First-principles data

Formula	Space group	Theory	Result
tetragonal Sr2Pt3Al8	P4_2/nmc, No. 137	r2SCAN	Sr-site Vzz -3.34 ×10²¹ V/m²; electric field gradient asymmetry η at the strontium nucleus 0.74; absolute value of the nuclear quadrupole coupling constant of strontium 24.6 MHz; frequency of the uppermost Sr NQR line 3.91 MHz
rhombohedral Cs4Y3UTe8	R-3m, No. 166	r²SCAN+rVV10	Y-site Vzz 0.50 ×10²¹ V/m²; electric field gradient asymmetry η at the yttrium nucleus 0.79
CaY5Ru4	P4/mmm	r2SCAN	Ca-site Vzz -1.07 ×10²¹ V/m²; electric field gradient asymmetry η at the calcium nucleus 0.00; absolute value of the nuclear quadrupole coupling constant of calcium 1.06 MHz; frequency of the uppermost Ca NQR line 0.227 MHz
monoclinic PdGeTe4	P2/m, No. 10	r²SCAN+rVV10	Ge-site Vzz -2.43 ×10²¹ V/m²; electric field gradient asymmetry η at the germanium nucleus 0.78; absolute value of the nuclear quadrupole coupling constant of germanium 11.5 MHz; frequency of the uppermost Ge NQR line 1.82 MHz
orthorhombic TiTaO4	Cmmm, No. 65	r²SCAN+U	Ti-site Vzz 5.17 ×10²¹ V/m²; electric field gradient asymmetry η at the titanium nucleus 0.93; absolute value of the nuclear quadrupole coupling constant of titanium 30.9 MHz; frequency of the uppermost Ti NQR line 6.01 MHz; Ta-site Vzz 24.7 ×10²¹ V/m²; electric field gradient asymmetry η at the tantalum nucleus 0.57
tetragonal CaCm2S4	I-42d, No. 122	r2SCAN	Ca-site Vzz 2.09 ×10²¹ V/m²; electric field gradient asymmetry η at the calcium nucleus 0.00; absolute value of the nuclear quadrupole coupling constant of calcium 2.06 MHz; frequency of the uppermost Ca NQR line 0.442 MHz; S-site Vzz -1.62 ×10²¹ V/m²; electric field gradient asymmetry η at the sulfur nucleus 0.90
monoclinic SnAsN	P2_1/c, No. 14	r²SCAN+rVV10	N-site Vzz -11.3 ×10²¹ V/m²; electric field gradient asymmetry η at the nitrogen nucleus 0.01; absolute value of the nuclear quadrupole coupling constant of nitrogen 5.60 MHz; frequency of the uppermost N NQR line 4.21 MHz
AlHf4N3	P63/mmc	r2SCAN	Al-site Vzz -4.44 ×10²¹ V/m²; electric field gradient asymmetry η at the aluminum nucleus 0.00; absolute value of the nuclear quadrupole coupling constant of aluminum 15.7 MHz; frequency of the uppermost Al NQR line 4.72 MHz
trigonal Fe5Sn	P-3m1, No. 164	r2SCAN	Sn-site Vzz -1.84 ×10²¹ V/m²; electric field gradient asymmetry η at the tin nucleus 0.00
monoclinic AgRu(SO4)2	C2/m, No. 12	r2SCAN	Ag-site Vzz -5.11 ×10²¹ V/m²; electric field gradient asymmetry η at the silver nucleus 0.60; Ru-site Vzz -15.5 ×10²¹ V/m²; electric field gradient asymmetry η at the ruthenium nucleus 0.89; absolute value of the nuclear quadrupole coupling constant of ruthenium 172 MHz; frequency of the uppermost Ru NQR line 46.4 MHz
orthorhombic Sc4AuSnN	Cmcm, No. 63	r2SCAN	Sn-site Vzz -3.78 ×10²¹ V/m²; electric field gradient asymmetry η at the tin nucleus 0.07; N-site Vzz 2.14 ×10²¹ V/m²; electric field gradient asymmetry η at the nitrogen nucleus 0.09; absolute value of the nuclear quadrupole coupling constant of nitrogen 1.06 MHz; frequency of the uppermost N NQR line 0.815 MHz
hexagonal Sr2Au6Sn3	P-62m, No. 189	r2SCAN	Sr-site Vzz 1.09 ×10²¹ V/m²; electric field gradient asymmetry η at the strontium nucleus 0.00; absolute value of the nuclear quadrupole coupling constant of strontium 8.02 MHz; frequency of the uppermost Sr NQR line 1.34 MHz; Sn-site Vzz 2.81 ×10²¹ V/m²; electric field gradient asymmetry η at the tin nucleus 0.92
triclinic C12H12CdN12	P-1, No. 2	r²SCAN+rVV10	Cd-site Vzz -7.00 ×10²¹ V/m²; electric field gradient asymmetry η at the cadmium nucleus 0.59
monoclinic Y8PdAg2	C2/m, No. 12	r2SCAN	Pd-site Vzz -4.14 ×10²¹ V/m²; electric field gradient asymmetry η at the palladium nucleus 0.54; absolute value of the nuclear quadrupole coupling constant of palladium 66.1 MHz; frequency of the uppermost Pd NQR line 18.9 MHz; Ag-site Vzz -9.73 ×10²¹ V/m²; electric field gradient asymmetry η at the silver nucleus 0.60
HfZr2Ni3PdAs4	Pm	r2SCAN	Hf-site Vzz -8.26 ×10²¹ V/m²; electric field gradient asymmetry η at the hafnium nucleus 0.47; absolute value of the nuclear quadrupole coupling constant of hafnium 673 MHz; frequency of the uppermost Hf NQR line 141 MHz
tetragonal Hf5Mn4Al	P4/mmm, No. 123	r2SCAN	Al-site Vzz -0.39 ×10²¹ V/m²; electric field gradient asymmetry η at the aluminum nucleus 0.00; absolute value of the nuclear quadrupole coupling constant of aluminum 1.38 MHz; frequency of the uppermost Al NQR line 0.413 MHz
rhombohedral RaSrBiAt	R3m, No. 160	r²SCAN+rVV10	Ra-site Vzz 6.37 ×10²¹ V/m²; electric field gradient asymmetry η at the radium nucleus 0.00; Sr-site Vzz 3.68 ×10²¹ V/m²; electric field gradient asymmetry η at the strontium nucleus 0.00; absolute value of the nuclear quadrupole coupling constant of strontium 27.1 MHz; frequency of the uppermost Sr NQR line 4.52 MHz
monoclinic Y5In	Cm, No. 8	r2SCAN	In-site Vzz 9.12 ×10²¹ V/m²; electric field gradient asymmetry η at the indium nucleus 0.13; absolute value of the nuclear quadrupole coupling constant of indium 170 MHz; frequency of the uppermost In NQR line 28.3 MHz
hexagonal In3Sb	P6_3/mmc, No. 194	r²SCAN+rVV10	In-site Vzz -4.42 ×10²¹ V/m²; electric field gradient asymmetry η at the indium nucleus 0.53; absolute value of the nuclear quadrupole coupling constant of indium 82.4 MHz; frequency of the uppermost In NQR line 13.4 MHz; Sb-site Vzz 6.63 ×10²¹ V/m²; electric field gradient asymmetry η at the antimony nucleus 0.00
SrIn2SnO6	R3	r2SCAN	Sr-site Vzz 8.56 ×10²¹ V/m²; electric field gradient asymmetry η at the strontium nucleus 0.00; absolute value of the nuclear quadrupole coupling constant of strontium 63.1 MHz; frequency of the uppermost Sr NQR line 10.5 MHz; Sn-site Vzz 1.74 ×10²¹ V/m²; electric field gradient asymmetry η at the tin nucleus 0.00
trigonal silver chromium diselenide (AgCrSe2)	P-3m1, No. 164	r2SCAN	Ag-site Vzz -2.56 ×10²¹ V/m²; electric field gradient asymmetry η at the silver nucleus 0.00; Cr-site Vzz 0.98 ×10²¹ V/m²; electric field gradient asymmetry η at the chromium nucleus 0.00; absolute value of the nuclear quadrupole coupling constant of chromium 3.55 MHz; frequency of the uppermost Cr NQR line 1.77 MHz
tetragonal Hf2Ni2Ag	P4/mbm, No. 127	r2SCAN	Hf-site Vzz -13.0 ×10²¹ V/m²; electric field gradient asymmetry η at the hafnium nucleus 0.95; absolute value of the nuclear quadrupole coupling constant of hafnium 1056 MHz; frequency of the uppermost Hf NQR line 204 MHz; Ni-site Vzz 5.88 ×10²¹ V/m²; electric field gradient asymmetry η at the nickel nucleus 0.21
tetragonal Sc2Co5SnSi2	P4/mbm, No. 127	r2SCAN	Si-site Vzz 0.73 ×10²¹ V/m²; electric field gradient asymmetry η at the silicon nucleus 0.59
orthorhombic Au4In3Ga4	Immm, No. 71	r2SCAN	Ga-site Vzz -3.56 ×10²¹ V/m²; electric field gradient asymmetry η at the gallium nucleus 0.54; absolute value of the nuclear quadrupole coupling constant of gallium 14.7 MHz; frequency of the uppermost Ga NQR line 7.71 MHz